GaS in #187, two-dimensional (2D) nanosheet, 1L
functional: r²SCAN+D3(BJ)
cleavage energy: 0.3 J/m2

RuCoGeSi, (100) film, about 14 Å thick (on the ordered crystal's own axes), with Pd for the outermost Ge
functional: PBEsol
magnetic moment per atom: 0.3 μB/atom

ordered Sn₀.₁₂₅Si₀.₃₇₅Ge₀.₅ in #5, point defect Ga_Si (site 3 of 3), site fraction 1/12
functional: PBE
remark: doubtful: it includes the strain energy of another functional's geometry
ΔE_sub: 0.0 eV

CuAl (112̄0) surface in #187, 5.5 Å slab
functional: r2SCAN
density of electronic states g(E) within roughly 0.2 eV on either side of the Fermi level: 0.459 states/eV per atom